amorphous InGaZnO4 of low density (4.75 g/cm³), O atom (bonded to 1 Ga and 2 Zn; 3.47 Å from the defect) at interstitial H (charge -1; as a hydroxyl; nearest metals Ga at 2.3 Å, Zn at 2.5 Å, Ga at 2.7 Å, Ga at 2.8 Å and Zn at 3.0 Å) by r²SCAN (remark: not checked against measurements; a learned potential made the glass; it may ionize in a larger cell; metals trap two of the electrons, and in HSE06 such forms are almost never as stable as charge +1; includes a lasting rearrangement of the glass; without the cell's charged background, about 0.2 eV higher per unit of positive charge; with the core hole its sign may differ) -> initial-state O 1s binding-energy shift (relative to its element's mean in the defect-free film) -0.64 eV, initial-state O 1s binding-energy shift (relative to the same atom without the defect) -0.29 eV